Compound; System; Theory; Remark; Peak depth of the impinging He relative to the slab's highest atom (negative on the vacuum side) [Å]; Distance of closest approach between the projectile and any W atom [Å]; Maximum E_recoil over all W atoms of the slab [eV]
bare W(100); one impact of a neutral 8 eV He atom, incident along the normal, on a line that passes 0.46 Å from W at the top and 1.80 Å from W 1.5 Å below the top, slab at 0 K; r2SCAN molecular dynamics; one trajectory, not a mean; -1.13; 1.25; 0.46